[rev-vdW-DF2] TiTaC2 in R-3m, rhombohedral, substitutional vanadium impurity at the Ta site, 1 in 7 (remark: doubtful: it includes the strain energy of another functional's geometry): ΔE_sub = 0.66 eV
[PET-OMAD-S+D3(BJ) (machine-learned potential)] K2PtC2 in P-3m1, trigonal, substitutional N impurity at the C site (NC), 1 in 12: ΔE_sub = -1.38 eV
[PET-OMat-S (machine-learned potential)] TaWS2Se2 in P3m1, trigonal, substitutional Br impurity at the Se site (BrSe) (next to 3 W), 1 in 8 (remark: doubtful: it includes the strain energy of another functional's geometry): ΔE_sub = 1.06 eV
[PBEsol] NbZrO4 in P-4m2, Sc substituting for Nb, under -2.4% of biaxial strain in the (001) plane, 1 in 4: ΔE_sub = -4.32 eV
[PBE] HfTiSe4 in Pc, Sb substituting for Se (site 3 of 4), 1 in 16 (remark: doubtful: it includes the strain energy of another functional's geometry): ΔE_sub = 1.70 eV
[r²SCAN+rVV10] BiSbSeTe2 in P1, triclinic, substitutional Sn impurity at the Bi site (SnBi) (next to 4 Se and 2 Te), 1 in 6: ΔE_sub = 0.24 eV
[LDA] HfZrO4 in P-4m2, Si substituting for Hf, 1 in 4 (remark: doubtful: it includes the strain energy of another functional's geometry): ΔE_sub = 2.83 eV
[PBEsol] Mg6GaSb in Pmm2, orthorhombic, substitutional Si impurity at the Sb site (SiSb), 1 in 4: ΔE_sub = 0.64 eV
[SevenNet-0 (machine-learned potential)] Zr2CN in R-3m, rhombohedral, substitutional O impurity at the N site (ON), 1 in 7: ΔE_sub = -1.96 eV
[r²SCAN] FeSi-type RuSi in P213, Fe substituting for Ru, 1 in 32: ΔE_sub = 0.99 eV
[TPSS] Ti2NbN3 in I4/mmm, tetragonal, substitutional Bi impurity at the Nb site (BiNb), 1 in 5 (remark: doubtful: it includes the strain energy of another functional's geometry): ΔE_sub = 7.27 eV
[r²SCAN] ordered Ge0.5Si0.5O2 in Cmmm, orthorhombic, substitutional Cl impurity at the O site (ClO) (next to 2 Ge and 1 Si), 1 in 16: ΔE_sub = 8.11 eV
[BLYP] iridium dioxide (IrO2) in P42/mnm, tetragonal, substitutional Cr impurity at the Ir site (CrIr), 1 in 8 (remark: doubtful: it includes the strain energy of another functional's geometry): ΔE_sub = -3.45 eV
[PBE] ordered Mg0.5Zn0.5O in Ama2, orthorhombic, substitutional Ga impurity at the Zn site (GaZn) (site 1 of 2), 1 in 8: ΔE_sub = 0.12 eV
[r²SCAN] ordered Ge0.5Si2.5N4 in Pm, monoclinic, substitutional C impurity at the N site (CN) (site 6 of 8), 1 in 16 (remark: doubtful: it includes the strain energy of another functional's geometry): ΔE_sub = 3.56 eV
[PBEsol] InGaN2 in P3m1, P substituting for N (site 3 of 6), 1 in 18: ΔE_sub = 0.95 eV
[SCAN] SnGe5N8 in R-3m, O substituting for N (next to 4 Ge), 1 in 16 (remark: doubtful: it includes the strain energy of another functional's geometry): ΔE_sub = -1.49 eV
[PBE] half-Heusler TiPtGe in F-43m, Co substituting for Pt, 1 in 8: ΔE_sub = 1.03 eV
[SevenNet-l3i5 (machine-learned potential)] TiSnTe4 in P3m1, trigonal, substitutional Al impurity at the Sn site (AlSn), 1 in 4 (remark: doubtful: it includes the strain energy of another functional's geometry): ΔE_sub = -0.81 eV
[PET-OMAD-S (machine-learned potential)] TiMoAl6 in C2/m, Cd substituting for Al (next to 8 Al, 3 Mo and 1 Ti), 1 in 18: ΔE_sub = 0.66 eV
[PBEsol] cubic strontium titanium oxide in Pm-3m, cubic, substitutional vanadium impurity at the Ti site, 1 in 8 (remark: doubtful): ΔE_sub = 2.20 eV
[PBE] Hf2Au in I4/mmm, Ti substituting for Hf, under -0.75% of biaxial strain in the (001) plane, 1 in 18 (remark: doubtful: it includes the strain energy of another functional's geometry): ΔE_sub = 0.21 eV
[PET-OMat-S+D3(BJ) (machine-learned potential)] ordered CoGe0.25Si0.75 in R3, rhombohedral, substitutional Sn impurity at the Ge site (SnGe), 1 in 4: ΔE_sub = 1.34 eV
[PBE+D3(BJ)] ordered MoSSe0.5Te0.5 in P3m1, trigonal, substitutional Bi impurity at the S site (BiS) (site 2 of 2), 1 in 8: ΔE_sub = 2.20 eV